1. CO2* → CO* + O* on Rh(111) precovered with 6.0 O/nm², 1.01 nm² cell: harmonic transition-state theory on r2SCAN+rVV10//rev-vdW-DF2 (remark: the same calculation in rev-vdW-DF2 missed its lab check on clean surfaces' barriers; the barrier may be too high, as the path starts above the reactants' lowest state; the slab's lower magnetic state isn't used) log10 k_fwd (s⁻¹) at 200 °C -2.2, log10 k_fwd (s⁻¹) at 300 °C 0.1, log10 k_fwd (s⁻¹) at 400 °C 1.8, common logarithm of the rate constant of the back reaction in s⁻¹ per site, at 300 °C and unit coverages -0.6, log10 of the reactive sticking probability at 300 °C, assuming no blocking by the layer -10.6
2. reaction Ru(Me-amd)2(CO)2* + O* → Ru(CH3NC(CH3)NCH2)(Me-amd)(CO)2* + OH* on Ru(10-15), Me-amd: N,N'-dimethylacetamidinate: harmonic transition-state theory on rev-vdW-DF2 (remark: this method missed its lab check on barriers) log10(kf/s⁻¹) at 200 °C, per site at unit coverages -6.1, log10(kf/s⁻¹) at 300 °C, per site at unit coverages -2.7, log10(kf/s⁻¹) at 400 °C, per site at unit coverages -0.3, common logarithm of the rate constant of the back reaction in s⁻¹ per site, at 300 °C and unit coverages -3.5